Computed values

CO adsorbed on N-terminated ε-TaN(10-11) by optB88-vdW//rev-vdW-DF2 (remark: the same calculation in rev-vdW-DF2 missed its lab check) => Ead (negative = bound) -1.94 eV, formation energy E_f with respect to gaseous CH₄, H₂O and H₂ 0.70 eV
SiO adsorbed on Mo(111) by RPBE//rev-vdW-DF2 (remark: the same calculation in rev-vdW-DF2 missed its lab check) => Ead (negative = bound) -3.64 eV, formation energy E_f with respect to gaseous H₂O, SiH₄ and H₂ -2.28 eV